Calculated properties

* Ag$_{2}$SiSe$_{3}$ in No. 9, at 3 GPa: PBEsol calculated E$_{g}$^dir 1.285 eV
* Fe$_{2}$CuAuO$_{4}$ in No. 187, -2.4% biaxial strain in the (0001) plane: PET-OMat-S (machine-learned potential) atomic volume 12 Å^3/atom
* Y$_{5}$Ge$_{2}$O$_{12}$ in No. 12: PBEsol ΔE$_{f}$ -3.0 eV per atom
* In$_{2}$Te in No. 42: r²SCAN density of electronic states g(E) within roughly 0.2 eV on either side of the Fermi level 0.285 states/eV per atom, mean magnitude of the group velocity on the Fermi surface 6.968 10⁵ m/s
* TiSc$_{2}$Mg$_{2}$ in No. 139: PET-OMAD-S (machine-learned potential) (remark: doubtful: it relaxed to a cell whose proportions differ from the given one's by over 8%; without LO-TO splitting) highest optical phonon frequency at Γ 234 cm^-1
* Mg2BeZn2Te5 in I-4m2: r²SCAN effective mass of electrons 0.20 m₀
* Hg$_{2}$SiSe$_{4}$ in No. 121: MACE-MPA-0 (machine-learned potential) bulk modulus K 26 GPa
* Bi$_{2}$Sr$_{2}$S$_{7}$ in No. 74: HSE06 calculated E$_{gap}$ 0.0 eV